Calculated properties

Q: What does DD-r²SCANH give for Mg4TaNbO9 (P3c1)?
A: The computed direct band gap is 6.602 eV.

Q: What does HSE12s give for InB3P3As (Cm)?
A: The computed direct band gap is 0.825 eV.

Q: What does HSE06+D3(BJ) give for SnBr2O3S2 (P3121)?
A: The computed direct band gap is 1.785 eV.

Q: What does TASK give for MgZn5Se2Te4 (P3m1) (+1.2% (0001) biaxial strain)?
A: The computed direct band gap is 2.106 eV.

Task: estimate the GAM result for pyrochlore-type indium disilicate.
Answer: computed direct band gap 2.446 eV

Task: estimate the HSE12 result for Cu2ZnGeTe4 (I-4) (+1.5% [001] uniaxial strain).
Answer: computed direct band gap 0.965 eV

Task: estimate the HSE06 result for In2GeF6 (C2/m) (cell parameters taken from In2TiF6).
Answer: computed direct band gap 3.647 eV and median photon energy hν for optical transitions 6.141 eV

Q: What does HSE06 give for LaCdPS (R-3m)?
A: The computed direct band gap is 1.257 eV.

Q: What does BLYP give for Sr2Ba2Mg2P2BiSb (Cm)?
A: The computed direct band gap is 0.631 eV.

Task: estimate the HSE06 result for Ba2Ca2Zn2AsPBi2 (Cm).
Answer: computed direct band gap 0.842 eV

Q: What does B3PW91 give for BaCdBiF (P4/nmm)?
A: The computed direct band gap is 1.196 eV.

Task: estimate the EV93 result for NaTaO3 (Cmmm).
Answer: computed direct band gap 3.251 eV
As measured, NaTaO3 (orthorhombic perovskite, Pnma) has a band gap of 4.0 eV.

Q: What does HSE06 give for ScZrTaO6 (P4_2nm) (under +1.5% shear between [001] and [110])?
A: The computed direct band gap is 5.040 eV.

Q: What does HSE06+D3 give for VS2H (R3m) (+3% uniaxial strain along [1-100])?
A: The computed direct band gap is 2.819 eV, the hole effective mass (harmonic mean over directions) is 1.205 m₀, the energy difference ΔE with respect to the unstrained lattice is 7.158 meV per atom and the uniaxial stress σ (positive in tension) is 5.735 GPa.

Task: estimate the HSE06 result for LaTlS2 (R-3m).
Answer: computed direct band gap 3.284 eV

Q: What does M05-2X give for MoF6 (Pnma)?
A: The computed direct band gap is 9.644 eV.

Task: estimate the TASK result for Sr4Ca2SnGeSe8 (C2/m) (under +3.6% shear between [001] and [010]).
Answer: computed direct band gap 2.502 eV

Task: estimate the PBEsol+D3(BJ) result for AlO (P41212) (on the lattice of GaO).
Answer: computed direct band gap 3.093 eV

Task: estimate the DD-r²SCANH result for C9H5F3MoO3 (P1).
Answer: computed direct band gap 6.000 eV

Q: What does LDA give for C2F6Hg2O6S2 (P-1) (external pressure of 3 GPa)?
A: The computed direct band gap is 3.398 eV.

Task: estimate the HSEsol result for Ca3GeO5 (P-43m) (-1% (001) biaxial strain).
Answer: computed direct band gap 4.050 eV

Q: What does HSE06 give for TiSiC2 (P6_3mc) (under +2.4% shear between [0001] and [11-20])?
A: The computed direct band gap is 1.887 eV.

Task: estimate the HSE06 result for Cs2SnH5F (I4mm) (cell parameters taken from Rb2SnH5F).
Answer: computed direct band gap 3.635 eV and median photon energy hν for optical transitions 9.405 eV

Q: What does GW (G0W0@PBE) give for lonsdaleite (carbon)?
A: The computed direct band gap is 6.714 eV.
In experiments on C (diamond, Fd-3m), the smallest direct gap is 7.2 eV (298 K).

Task: estimate the HSE06 result for TiSn2S2Se4 (P3m1) (at 3 GPa).
Answer: computed direct band gap 0.892 eV and median photon energy hν for optical transitions 4.183 eV

Task: estimate the r²SCAN+D3(BJ) result for bromine (Cmce) (external pressure of 1 GPa).
Answer: computed direct band gap 1.680 eV

Q: What does HSE06 give for NiAs-type BaO (P63/mmc) (-3% biaxial strain in the (10-10) plane)?
A: The computed direct band gap is 3.764 eV, the energy difference ΔE with respect to the unstrained lattice is 16.86 meV per atom and the average of the two in-plane principal stresses (tension taken as positive) is -4.388 GPa.
Experiment gives unstrained BaO (NaCl type, Fm-3m) a smallest direct gap of 3.98 eV (single crystal, 2 K, direct gap at X point).

Q: What does AM05 give for B4P3As (I-42m) (-1% uniaxial strain along [001])?
A: The computed direct band gap is 1.137 eV.

Q: What does rVV10 give for C4H16Cl6N2Pt (Immm)?
A: The computed direct band gap is 1.957 eV.

Task: estimate the HSE06 result for MgCdZnHgS4 (Pmm2) (cell parameters taken from MgCdZnHgSe4).
Answer: computed direct band gap 1.797 eV

Q: What does SCAN+rVV10 give for Ir2Sn2SeS (Pc) (+2.4% biaxial strain in the (010) plane, other dimensions held)?
A: The computed direct band gap is 0.800 eV.

Task: estimate the WC result for CsBiCl6 (R-3m).
Answer: computed direct band gap 0.886 eV